Simulation summary

rev-vdW-DF2//r²SCAN+rVV10 gives the etch step (*Ge)GeBr3 + Br(g) → *Ge• + GeBr4(g) (Br• breaking the last Ge-Ge back bond; once the site has reacted with 2 HBr) on mono-H-terminated Ge(100)-(2×1) (one H bonded to each dimer atom) (1.28 nm² surface cell) (remark: not checked against measurements; a structure isn't fully relaxed; without the halogen atom's spin-orbit coupling) an energy of the separated products relative to the separated reactants of -1.15 eV.

B3LYP-D4/C-PCM predicts that the intermediate in the aqueous cleavage of the Si-C bond of Si(OH)3-CH3 (a cluster model of a low-k organosilicate) by F⁻ (1 further explicit water, etchant at 1 mol/L, associative path; at this point: adduct) has an internuclear distance of the scissile Si–C bond to the leaving group of 1.880 Å, a new Si–F bond length of 1.809 Å and a new bond–leaving group bond angle of 89 deg.

r2SCAN meta-GGA gives an O vacancy near the interface of SiO2 on the polar faces of Al0.25Ga0.75N (3.6 Å into the amorphous SiO2 from interface 1, the metal face, (0001), of Al0.25Ga0.75N against SiO2, at a site bonded to 2 Si, Fermi level at the VBM of Al0.25Ga0.75N, against O2 molecules) (remark: one site in one model; not checked against measurements) a ΔE_f, charge state +2 of 2.01 eV, a ΔE_f, charge state +1 of 3.89 eV and a ΔE_f, charge state 0 of 6.34 eV.

r²SCAN+rVV10//rev-vdW-DF2 gives the surface reaction CH3C(O)2CHC(C)O_ads → CH3C(O)2CHCO_ads + C_ads over Ir(100) (remark: the same calculation in rev-vdW-DF2 missed its lab check) a forward activation barrier from the adsorbed reactant of 1.06 eV.

r²SCAN-D4/SMD//B3LYP-D4 predicts that wet-etch cleavage of the Si-C bond of SiF3-CF3 by HF2⁻ in water (cluster stand-in for an as-deposited or plasma-exposed low-k film) (3 additional explicit waters, etchant concentration 1 mol/L, associative mechanism, alternative to the lowest-energy path located) (remark: this method missed its lab check; rough, as a constrained structure stands in for a saddle) has a Δ‡G at 25 °C (greatest increase from the reactants or any preceding local minimum) of 119.4 kJ mol⁻¹.

r2SCAN meta-GGA predicts that the Si_{Y}–H_{i} center in cubic Y2O3 (No. 206) (charge state +2, at the Y site coordinated by 6 O at 2.25–2.33 Å) has a Bader atomic charge at a single O site (distance to defect centre: 1.1 Å) of -1.43 e, a Bader atomic charge at a single O site (distance to defect centre: 2.0 Å) of -1.59 e, an average partial charge from Bader analysis of 2 oxygen atoms 2.3 Å away from the defect center of -1.58 e, an average partial charge from Bader analysis of 2 yttrium atoms 2.4 Å away from the defect center of 2.21 e, a Bader atomic charge at a single Y site (distance to defect centre: 2.6 Å) of 2.22 e and a Bader atomic charge at a single O site (distance to defect centre: 3.4 Å) of -1.45 e.

r²SCAN+rVV10 gives the band of the rock of SiH3 bonded to Si (2 modes per cell) at the reacting site after the step SiH4(g) → SiH3* + H* (at the two atoms of one dimer (bare Si and bare Si)) on clean Si(001)-2×1 (2.4 nm² cell) (remark: not checked against measurements; the product may have lower forms) an infrared intensity per cell for polarization perpendicular to the surface of 1.2 km/mol.

HISS predicts that B on C's site next to a vacancy of C in C (Fd-3m) (net spin 1 μB at charge 0 and 2 μB at charge -1) (remark: such values missed their lab check) has a lattice relaxation energy in charge state 0, starting from the relaxed structure of charge state -1 of 0.19 eV, a S_HR in charge state 0, from the geometry of charge state -1 of 2.7, an energy of the effective phonon mode at charge 0, 1D configuration coordinate for the 0/-1 transition of 71 meV, a lattice relaxation energy in charge state -1, starting from the relaxed structure of charge state 0 of 0.18 eV, a S_HR in charge state -1, from the geometry of charge state 0 of 2.7 and an energy of the effective phonon mode at charge -1, 1D configuration coordinate for the 0/-1 transition of 68 meV.

DD-PBE0 on HSE06 geometries gives the In_{Ga}–Zn_{Ga} center in β-Ga2O3 (No. 12) (charge 0, spin 1/2, on the Ga site with 4 O at a mean 1.84 Å and the Ga site with 6 O at a mean 2.00 Å, about Cs symmetry, nucleus: O with 1 Zn at 2.02 Å and 2 Ga at 2.05 Å, with the most spin) a ¹⁷O A_iso of -52.8 MHz, a ¹⁷O anisotropic HFCC A_aniso (A∥ = A_iso + 2A_aniso) of -130 MHz, a ¹⁷O nuclear quadrupole coupling e²Qq/h of -13.9 MHz and a net unpaired spin inside the atomic Voronoi polyhedron of 0.880 electrons.

HSE06 on r²SCAN+rVV10 geometries predicts that polar orthorhombic (Pca21) ZrO2 with Nd on 6.25% of the cation sites and compensating vacancies on 1.56% of the O sites ((111) film at 0% biaxial strain, one quasi-random Zr30Nd2O63 cell, uniform polarization reversal through the tetragonal structure) (remark: not checked against measurements) has a barrier height for polarization switching of 37.7 meV per formula unit.

r²SCAN+rVV10 gives the band of the bend of OH bonded to Si (mixed with the rock of CH3 bonded to N; antisymmetric N-C stretch of CH3 bonded to N; the highest in wavenumber of 3 such; one mode per cell) at the reacting site after the step O-H* + HfCp(NMe2)3 → O-Hf(C5H5)(NMe2)2* + HNMe2 on α-cristobalite SiO2(101) with 4.9 single silanols per nm² (1.6 nm² cell) (remark: not checked against measurements; the product may have lower forms) an infrared intensity per cell for polarization perpendicular to the surface of 53 km/mol.

PBEsol ΔSCF on r²SCAN+rVV10 geometries predicts that an F atom (bonded to 2 Hf of the surface) of the adsorbed product of the step WF6 → WF5* + F* on bare m-HfO2(-111) surface (adsorbed at an areal density of 0.76/nm²) (remark: not checked against measurements; the product may have lower forms) has a F 1s core-electron binding energy shift (ΔCEBE) relative to F bound to W in an isolated WF6 molecule of -3.92 eV.

r²SCAN molecular dynamics predicts that the recoil ejection of F from the surface of initially bare cubic TaN(100), then modified (added F: 2.6 per nm²) (F recoil perpendicular to and away from the surface, outermost site, 1 F–Ta surface bond, cell area 0.77 nm², 0 K) (remark: not checked against measurements; the fragment may still share charge with the slab where its flight was stopped; from the kinematics of one elastic head-on hit from behind, so not a sputtering threshold) has a He ion energy at which the maximum energy transfer equals the threshold recoil energy of 10.6 eV, a Ne ion energy at which the maximum energy transfer equals the threshold recoil energy of 6.11 eV, an Ar ion energy at which the maximum energy transfer equals the threshold recoil energy of 6.98 eV, a Kr ion energy at which the maximum energy transfer equals the threshold recoil energy of 10.1 eV, a Xe ion energy at which the maximum energy transfer equals the threshold recoil energy of 13.8 eV and a minimum incident electron energy to transfer the threshold recoil energy of 50.3 keV.

LAK on r²SCAN geometries predicts that an O atom (bonded to 2 Ga and 2 Zn at 1.86 to 2.24 Å) in a-Ga-Zn-O (cation ratio Ga:Zn = 1:2) (quenched sample no. 4, free of defects) (remark: such values missed their lab check; a learned potential made the glass) has a NQCC C_Q for ¹⁷O of -3.41 MHz.

RPBE//rev-vdW-DF2 gives the dissociation of adsorbed CH2CC into adsorbed CHCC and H on the Al/Ru-terminated RuAl(110) surface a forward activation barrier from the adsorbed reactant of 0.56 eV.

DD-PBE0 on r²SCAN geometries predicts that an added Mn atom in a-HfO2 (total charge +3, E_F halfway between the band edges, sample mean over cells with the metal at each cell's lowest-energy site) (remark: not checked against measurements; a learned potential made the glass; the glass settled further in some cells) has an E_sol vs. isolated Mn atom of -3.10 eV.

r²SCAN+rVV10 gives an O vacancy near the interface of amorphous HfO2 on monolayer WSe2 (4.6 Å into the amorphous HfO2 from interface 1, at a site bonded to 4 Hf, Fermi level at the VBM of monolayer WSe2, against O2 molecules) (remark: one site in one model; a lower structure may be missing; not checked against measurements) a ΔE_f, charge state +2 of 3.47 eV.

rev-vdW-DF2 gives WSSe bilayer sliding from AbA BcB to AbA CaC stacking, lower layer S-W-Se and upper layer Se-W-S from the bottom (biaxial strain of +4%, stacking sequence read from the bottom up, capital letters denote anions) (remark: not checked against measurements; sensitive to the choice of valence shells) a shear domain-wall energy per unit length in the FK model of 0.871 eV/nm, a formation energy of a tensile domain wall within the FK model of 1.379 eV/nm and a tensile domain wall width (Frenkel-Kontorova model) of 5.82 nm.

r²SCAN+rVV10//rev-vdW-DF2 predicts that the reaction Ni(tmeda)Cl2* → Ni(CH3N(CH2)CH2CH2N(CH3)CH3)Cl2* + H* on Al/Ni-terminated NiAl(110) precovered with 11.0 H per nm² (1.64 nm² cell, tmeda: tetramethylethylenediamine) (remark: the same calculation in rev-vdW-DF2 missed its lab check on clean surfaces' barriers; any barrier to entering the layer is left out; may be bound too weakly, as this method favours another spin) has a transition-state energy referenced to the vapor-phase reactant of 0.12 eV.

RPBE predicts that a single Au adatom at an A step (with a square microfacet) of Ag(111) has an E(step foot) − E(terrace) of -0.388 eV.

transition-state theory on r²SCAN+rVV10 gives the ligand transfer F* + SiCl3(CH3) → Cl* + SiFCl2(CH3), which hands Cl to a top Ga atom (originally bonded to 5 F) on GaF3(01-12) surface at its five-coordinated site (2.01 nm² surface cell) (remark: this method missed its lab check on barriers) a log10 of the reaction rate per free site (s⁻¹) from the gas at 1 Torr and 250 °C of 4.0, a log10 of the reaction rate per free site (s⁻¹) from the gas at 1 Torr and 350 °C of 3.3, a log10 k (k in s⁻¹) at 150 °C, starting from the adsorbed state of 7.2, a log10 k (k in s⁻¹) at 250 °C, starting from the adsorbed state of 8.1 and a log10 k (k in s⁻¹) at 350 °C, starting from the adsorbed state of 8.8.

r2SCAN meta-GGA gives the H_{i}–H_{i} center in GaP (charge state 0) (remark: such values missed their lab check, which had only other elements; one k-point can split like atoms by about 0.3 eV) a Ga 2p binding-energy shift from the defect-free crystal in the initial-state approximation (average of 4 atoms 2.4 Å from the defect center) of 0.08 eV, a P 2p binding-energy shift from the defect-free crystal in the initial-state approximation (average of 3 atoms 2.7 Å from the defect center) of 0.00 eV, a P 2p binding-energy shift from the defect-free crystal in the initial-state approximation (average of 3 atoms 2.8 Å from the defect center) of -0.03 eV and a Ga 2p binding-energy shift from the defect-free crystal in the initial-state approximation (average of 4 atoms 4.5 Å from the defect center) of 0.00 eV.

ωB97M-V/SMD//B3LYP-D4 gives the intermediate in the aqueous cleavage of the Zn-O bond of Zn(OH)(H2O)2-OZn(OH)(H2O)2 (a cluster model of an oxide of In, Ga, Zn or Sn, such as IGZO or ITO) by acetic acid (3 further explicit waters, etchant at 1 mol/L, a path on which the metal first binds the new group; at this point: with the bond whole and a new group other than water on the metal) a Wiberg bond index (WBI) for the Zn-O bond to the departing group of 0.15.

r2SCAN meta-GGA gives palladium solute at the Σ11[1-10](332) symmetrical tilt grain boundary in face-centered cubic copper (solute on the Cu site 3.6 Å away from the interface plane, boundary area of 1.20 nm² per solute atom) (remark: this method missed its lab check) an energy change on moving the solute from a substitutional site in bulk Cu to the segregation site of -0.12 eV.